Q: What does GGA-PBEsol give for LuY2Fe9 (space group R-3m)?
A: The formation energy from the elements is -0.08 eV atom⁻¹.

Q: What does PET-OMAD-S (machine-learned potential) give for In2GaAlN4 (space group P3m1)?
A: The formation energy from the elements is -0.44 eV atom⁻¹.

Q: What does PET-MAD-S 1.6 (machine-learned potential) give for Pd7Cd (space group Fm-3m)?
A: The formation energy from the elements is -0.16 eV atom⁻¹.

Q: What does r²SCAN give for Zn7Se6Te (space group R3m)?
A: The formation energy from the elements is -0.79 eV atom⁻¹.

Task: estimate the r²SCAN result for GeSc2HfO6 (space group P-6m2).
Answer: formation energy from the elements -2.99 eV atom⁻¹

Q: What does r²SCAN give for Pb4Si3 (space group R3m)?
A: The formation energy from the elements is 0.38 eV atom⁻¹.

Q: What does PET-OMat-S (machine-learned potential) give for ordered Mg0.6Zn0.4Te (space group Cm)?
A: The formation energy from the elements is -0.71 eV atom⁻¹.

Task: estimate the r2SCAN+SOC result for La10Ag8LiZn (space group I4/mmm) (remark: doubtful: it includes the strain energy of another functional's geometry).
Answer: formation energy from the elements -0.24 eV atom⁻¹

Task: estimate the PET-MAD-S 1.6 (machine-learned potential) result for Ti2GeN (space group R-3m).
Answer: formation energy from the elements -1.29 eV atom⁻¹

Task: estimate the GGA-PBEsol result for RhAgP2O8 (space group C2/m) (remark: doubtful).
Answer: formation energy from the elements -1.51 eV atom⁻¹

Q: What does r²SCAN give for ScHfIrCo (space group F-43m) (remark: doubtful: it includes the strain energy of another functional's geometry)?
A: The formation energy from the elements is -0.80 eV atom⁻¹.

Task: estimate the r²SCAN result for PbMgSeTe (space group P4mm).
Answer: formation energy from the elements -0.78 eV atom⁻¹

Task: estimate the AM05 result for NiAuSn (space group F-43m).
Answer: formation energy from the elements 0.12 eV atom⁻¹

Task: estimate the PET-OMAD-S+D3(BJ) (machine-learned potential) result for RbHg2ScTe4 (space group I222).
Answer: formation energy from the elements -0.50 eV atom⁻¹

Q: What does N12 give for MnGeTe3 (space group R-3) (spins ferromagnetic) (remark: doubtful: it includes the strain energy of another functional's geometry)?
A: The formation energy from the elements is -0.06 eV atom⁻¹.

Q: What does r²SCAN give for Hf2SiGeO8 (space group Pmma)?
A: The formation energy from the elements is -3.00 eV atom⁻¹.

Task: estimate the GGA-PBEsol result for Li2MgSiS2Te2 (space group C2).
Answer: formation energy from the elements -0.86 eV atom⁻¹

Task: estimate the LDA result for Mg4AuCu2Al (space group C2/m) (remark: doubtful: it includes the strain energy of another functional's geometry).
Answer: formation energy from the elements -0.19 eV atom⁻¹

Q: What does LDA give for TaPd2Cu (space group I4/mmm) (remark: doubtful: it includes the strain energy of another functional's geometry)?
A: The formation energy from the elements is -0.35 eV atom⁻¹.

Q: What does HSE give for CaNiSi2 (space group R-3m)?
A: The formation energy from the elements is -0.58 eV atom⁻¹.

Task: estimate the r²SCAN result for BaFeSbO6 (space group P312).
Answer: formation energy from the elements -1.92 eV atom⁻¹

Q: What does vdW-DF2 give for CaTiCl5 (space group C2/c) (remark: doubtful: it includes the strain energy of another functional's geometry)?
A: The formation energy from the elements is -2.36 eV atom⁻¹.

Q: What does PET-OMat-S (machine-learned potential) give for FeCo2Pt5 (space group Cm)?
A: The formation energy from the elements is -0.14 eV atom⁻¹.

Task: estimate the r²SCAN result for TlCaSbCl6 (space group P312).
Answer: formation energy from the elements -1.61 eV atom⁻¹

Q: What does rVV10 give for C8H10S4 (space group P21)?
A: The formation energy from the elements is -0.08 eV atom⁻¹.

Task: estimate the HSE result for Ag2FeCuP2O8 (space group P-4) (remark: doubtful: it relaxed to a cell whose proportions differ from the given one's by over 8%).
Answer: formation energy from the elements -1.60 eV atom⁻¹

Q: What does GGA-PBEsol give for PdCu6Al7 (space group P2/m)?
A: The formation energy from the elements is -0.29 eV atom⁻¹.

Q: What does MACE-MPA-0 (machine-learned potential) give for FeMn (space group Pm-3m)?
A: The formation energy from the elements is 0.05 eV atom⁻¹.

Q: What does HSE give for Pb3Hg2S4Se (space group I-4m2)?
A: The formation energy from the elements is -0.29 eV atom⁻¹.

Task: estimate the LAK result for Sr3IrC3P2N (space group Pm) (remark: doubtful: it includes the strain energy of another functional's geometry).
Answer: formation energy from the elements -0.52 eV atom⁻¹

Task: estimate the SevenNet-0 (machine-learned potential) result for Hf6AlGaN2 (space group Amm2).
Answer: formation energy from the elements -1.02 eV atom⁻¹

Q: What does RPA@r2SCAN give for AuPbBi (space group P3m1) (remark: doubtful: it includes the strain energy of another functional's geometry)?
A: The formation energy from the elements is 0.04 eV atom⁻¹.